First-principles data

Crystal, Symmetry, Case, Functional, Remark, Result
Pb2AlTaO6, Fm-3m, "point defect Ti_Al, 1 of 4 replaced", PBEsol, doubtful, total spin magnetic moment of the cell 0.111 μ_B; maximum spin magnetic moment on a single atom 0.056 μ_B
CaFeSbO5, C2/c, "neutral point defect Xe_i, 32-atom simulation cell", r2SCAN+rVV10, -, total spin magnetic moment of the cell 0.000 μ_B; maximum spin magnetic moment on a single atom 3.881 μ_B
Sr3SeF3, R-3, "neutral point defect Vac_F, 28-atom simulation cell", r2SCAN+D3(BJ)-ATM, -, total spin magnetic moment of the cell 1 μ_B; maximum spin magnetic moment on a single atom 0.021 μ_B
Ni5SiSe2, -, "neutral point defect Ni_Se in a sheet, 32-atom simulation cell", r2SCAN, "doubtful: the moment doesn't fit the electron count, so bands are partly filled on this k-mesh", total spin magnetic moment of the cell 5.207 μ_B; maximum spin magnetic moment on a single atom 1.013 μ_B
TiS3, P21/m, "Ga substituting for Ti, 1 in 8", r2SCAN+D3(BJ), -, total spin magnetic moment of the cell 1 μ_B; maximum spin magnetic moment on a single atom 0.127 μ_B
VSe2, -, "neutral vanadium antisite on the Se site in a sheet, 36-atom simulation cell", r2SCAN, doubtful, total spin magnetic moment of the cell 10.99 μ_B; maximum spin magnetic moment on a single atom 1.935 μ_B
AgC4N3, Ima2, "point defect Ge_N (site 1 of 2), 1 of 12 replaced", TASK, -, total spin magnetic moment of the cell 1 μ_B; maximum spin magnetic moment on a single atom 0.237 μ_B
FrNiBr3, P63/mmc, "neutral Ni-on-Br antisite, 30-atom cell", r2SCAN, -, total spin magnetic moment of the cell 11 μ_B; maximum spin magnetic moment on a single atom 1.543 μ_B
MgZn3SSe3, Cm, "Sb substituting for Mg, 1 in 4", r2SCAN+rVV10, "doubtful: the moment doesn't fit the electron count, so bands are partly filled on this k-mesh", total spin magnetic moment of the cell 0.778 μ_B; maximum spin magnetic moment on a single atom 0.263 μ_B
Al8NP7, P-4m2, "neutral N vacancy, 64-atom cell", DD-RSH-CAM, doubtful, total spin magnetic moment of the cell 1 μ_B
Ca3MnNiO6, R-3c, "neutral Mn-on-Ni antisite, 44-atom cell", r2SCAN-L, not the ground state, total spin magnetic moment of the cell 23 μ_B; maximum spin magnetic moment on a single atom 4.389 μ_B
CoGeTe, Pbca, "neutral point defect Te_Ge, 24-atom simulation cell", r2SCAN, "doubtful: the moment doesn't fit the electron count, so bands are partly filled on this k-mesh", total spin magnetic moment of the cell 1.666 μ_B; maximum spin magnetic moment on a single atom 0.650 μ_B